Simulation summary

HSE06 on r²SCAN+rVV10 geometries run on perovskite SrTiO3 with 1 N for O and 1 F for O in 4 formula units, lowest arrangement found, stress-free, space group Pm (remark: not checked against measurements; functionals give different space groups) finished: calculated bandgap = 2.9 eV
r²SCAN with HSE06 band edges run on HfZrO4 (Cmmm), interstitial Ta (remark: a lower state may be missing; a further charge may be stable) finished: highest thermodynamically stable charge state = 5 e
RPBE ΔSCF on r²SCAN+rVV10 geometries run on bare (111)-oriented copper surface, Sb atom (bonded to 3 Cl, and to Cu of the surface) of intact adsorbed SbCl3, coverage 1.14 per nm² (remark: its lab check passed, but had no case like this; its calibration, in a metal, may not carry over; at best metastable, as a reacted form is lower) finished: Sb 3d5/2 BE (vs. E_F, one-point calibration to experiment) = 529.56 eV
DD-PBE0 on HSE06 geometries run on InGaZnO4 (P2/m), indium–oxygen divacancy (V_In–V_O), Ga and Zn ordered in rows, charge 0, spin 1/2, on the In site with 6 O at a mean 2.19 Å and the O site with 3 In and 1 Zn at a mean 2.12 Å, about Cs symmetry, nucleus: In with 6 O at 2.09 to 2.26 Å, 2.22 Å from the atom with the most spin, mean of 2 alike (remark: the isotropic part lacks core polarization) finished: Fermi contact hyperfine parameter a of ¹¹⁵In = -78.0 MHz, ¹¹⁵In anisotropic HF coupling A_aniso (A∥ = A_iso + 2A_aniso) = -2.14 MHz